Computed values

β-gallium sesquioxide, N_O-Sn_Ga associate, charge +1, spin 1/2, on the Ga site with 6 O at a mean 2.00 Å and the O site with 3 Ga at a mean 1.87 Å, about Cs symmetry, nucleus: Ga with 3 O at 1.82 to 1.85 Å and 1 N at 1.89 Å, 1.89 Å from the atom with the most spin, mean of 2 alike by PBEsol on HSE06 geometries (remark: the isotropic part lacks core polarization) -> A_iso(⁶⁹Ga) -94.9 MHz, dipolar hyperfine coupling T(⁶⁹Ga) (A∥ = A_iso + 2T) 2.17 MHz
wurtzite gallium mononitride, F_N-Fe_Ga associate, charge +2, spin 5/2, about Cs symmetry, nucleus: Ga with 4 N at 1.94 to 1.95 Å, 3.23 Å from the atom with the most spin by DD-PBE0 on HSE06 geometries (remark: the isotropic part lacks core polarization) -> A_iso(⁶⁹Ga) 7.73 MHz, dipolar hyperfine coupling T(⁶⁹Ga) (A∥ = A_iso + 2T) 1.63 MHz